Task: estimate the r²SCAN result for interstitial H next to an O self-interstitial in hexagonal La<sub>2</sub>O<sub>3</sub> in P-3m1 (in its lowest form at each charge) (remark: the same atoms are lower as another defect; the pair may not be bound; one charge would lose its carrier to a band; not checked against measurements).
Answer: trap level E<sub>t</sub> − E<sub>v</sub> (+2/+1) -0.12 eV, pressure derivative of the (+2/+1) level position above the valence-band maximum -14 meV/GPa and d[E<sub>C</sub> − ε(+2/+1)]/dP 16 meV/GPa

In the lab, GaN (P63mc) shows a defect level above the valence band of 0.6 eV (for As, donor-like state, approximate value).
Q: What does DD-RSH-CAM give for an As dopant on a N site in GaN?
A: The trap level E<sub>t</sub> − E<sub>v</sub> (+1/0) is 0.99 eV and the trap depth E<sub>c</sub> − E<sub>t</sub> (+1/0) is 2.65 eV.

Task: estimate the HSE result for a N self-interstitial next to a N self-interstitial in AlN (in its lowest form at each charge) (remark: not checked against measurements).
Answer: trap level E<sub>t</sub> − E<sub>v</sub> (+2/+1) 2.10 eV, pressure derivative of the (+2/+1) level position above the valence-band maximum -1 meV/GPa and d[E<sub>C</sub> − ε(+2/+1)]/dP 44 meV/GPa

Task: estimate the HSEsol result for a Pd dopant on a Si site in alpha-quartz SiO<sub>2</sub> (in its lowest form at each charge) (remark: the spin is unsure; not checked against measurements).
Answer: trap level E<sub>t</sub> − E<sub>v</sub> (0/-1) 2.78 eV, pressure derivative of the (0/-1) level position above the valence-band maximum 114 meV/GPa and d[E<sub>C</sub> − ε(0/-1)]/dP -10 meV/GPa

Task: estimate the r²SCAN result for a Ni dopant on a Hf site in monoclinic HfO<sub>2</sub> in P2<sub>1</sub>/c (net spin 1 μB at charge +1 and 2 μB at charge 0) (remark: the same atoms are lower as another defect; the spin is unsure; this method missed its lab check).
Answer: trap level E<sub>t</sub> − E<sub>v</sub> (+1/0) 0.50 eV and trap depth E<sub>c</sub> − E<sub>t</sub> (+1/0) 4.09 eV

Q: What does DD-RSH-CAM give for interstitial N in In<sub>3</sub>AlAs<sub>4</sub> in P-43m (an ordered alloy) (remark: a lower state may be missing; spin-orbit coupling matters here, and is left out; this method missed its lab check)?
A: The trap level E<sub>t</sub> − E<sub>v</sub> (+1/0) is 0.36 eV, the trap depth E<sub>c</sub> − E<sub>t</sub> (+1/0) is 0.80 eV, the trap level E<sub>t</sub> − E<sub>v</sub> (0/-1) is 1.03 eV and the trap depth E<sub>c</sub> − E<sub>t</sub> (0/-1) is 0.12 eV.

Q: What does rev-vdW-DF2 give for a vacancy of Hf in free-standing monolayer 1T-HfS2 (remark: one charge is never the lowest in HSE06 (negative U); such values missed their lab check)?
A: The trap level E<sub>t</sub> − E<sub>v</sub> (-1/-2) is 0.87 eV, the trap depth E<sub>c</sub> − E<sub>t</sub> (-1/-2) is 0.36 eV and the ε(-1/-2) vs. vacuum is -5.65 eV.

Task: estimate the HSE result for Zn on In's site in free-standing monolayer InSe (remark: such values missed their lab check).
Answer: trap level E<sub>t</sub> − E<sub>v</sub> (+1/0) 0.75 eV, trap depth E<sub>c</sub> − E<sub>t</sub> (+1/0) 1.51 eV, ε(+1/0) vs. vacuum -5.68 eV, trap level E<sub>t</sub> − E<sub>v</sub> (0/-1) 1.06 eV, trap depth E<sub>c</sub> − E<sub>t</sub> (0/-1) 1.21 eV and ε(0/-1) vs. vacuum -5.37 eV

Q: What does HSE give for free-standing 2H-WSe<sub>2</sub> monolayer with Nb at the W site (remark: depends on the cell's size; such values missed their lab check)?
A: The trap level E<sub>t</sub> − E<sub>v</sub> (+1/0) is -0.22 eV, the trap depth E<sub>c</sub> − E<sub>t</sub> (+1/0) is 2.29 eV, the ε(+1/0) vs. vacuum is -5.69 eV, the trap level E<sub>t</sub> − E<sub>v</sub> (0/-1) is 0.51 eV, the trap depth E<sub>c</sub> − E<sub>t</sub> (0/-1) is 1.57 eV and the ε(0/-1) vs. vacuum is -4.97 eV.

Q: What does r2SCAN+rVV10 + SOC give for Y on Mo's site in free-standing monolayer 2H-MoTe2 (remark: such values missed their lab check)?
A: The trap level E<sub>t</sub> − E<sub>v</sub> (0/-1) is 0.46 eV, the trap depth E<sub>c</sub> − E<sub>t</sub> (0/-1) is 0.57 eV, the ε(0/-1) vs. vacuum is -4.48 eV, the trap level E<sub>t</sub> − E<sub>v</sub> (-1/-2) is 1.12 eV, the trap depth E<sub>c</sub> − E<sub>t</sub> (-1/-2) is -0.08 eV and the ε(-1/-2) vs. vacuum is -3.83 eV.

Task: estimate the HSE result for free-standing 2H-MoS<sub>2</sub> monolayer with Ga at the Mo site (remark: a charge is only barely stable; such values missed their lab check).
Answer: trap level E<sub>t</sub> − E<sub>v</sub> (-1/-2) 2.21 eV, trap depth E<sub>c</sub> − E<sub>t</sub> (-1/-2) 0.01 eV and ε(-1/-2) vs. vacuum -4.17 eV

Q: What does r2SCAN+rVV10 + SOC give for Ru on W's site in free-standing monolayer 2H-WS2 (remark: such values missed their lab check)?
A: The trap level E<sub>t</sub> − E<sub>v</sub> (0/-1) is 1.71 eV, the trap depth E<sub>c</sub> − E<sub>t</sub> (0/-1) is 0.01 eV and the ε(0/-1) vs. vacuum is -4.02 eV.

Q: What does HSE give for freestanding 1T-SnS<sub>2</sub> monolayer with one S adatom (remark: such values missed their lab check)?
A: The trap level E<sub>t</sub> − E<sub>v</sub> (+2/0) is 0.73 eV, the trap depth E<sub>c</sub> − E<sub>t</sub> (+2/0) is 1.79 eV and the ε(+2/0) vs. vacuum is -6.71 eV.

Task: estimate the G0W0@r2SCAN + r2SCAN relaxation energies result for a Ca dopant on a C site in 4H-SiC (on the 2b site with 4 Si neighbours at a mean 1.88 Å) (remark: a charge may not be stable; the host's gap may be too narrow; not converged with the cell's size; not checked against measurements).
Answer: trap level E<sub>t</sub> − E<sub>v</sub> (-1/-2) 3.23 eV

Q: What does HISS give for a P dopant on an O site in α-Al<sub>2</sub>O<sub>3</sub> (net spin 0 μB at charge +3 and 1 μB at charge +2, in a metastable form at charge +2) (remark: it has rearranged away from the named sites; one charge is never the lowest (negative U); this method missed its lab check)?
A: The trap level E<sub>t</sub> − E<sub>v</sub> (+3/+2) is 5.37 eV and the trap depth E<sub>c</sub> − E<sub>t</sub> (+3/+2) is 4.07 eV.

Q: What does DD-RSH-CAM give for In on Hf's site in HfSiO4 in I41/amd (remark: a lower state may be missing; a charge may not be stable; the carriers may be the host's own; this method missed its lab check)?
A: The trap level E<sub>t</sub> − E<sub>v</sub> (+1/0) is 1.52 eV and the trap depth E<sub>c</sub> − E<sub>t</sub> (+1/0) is 7.35 eV.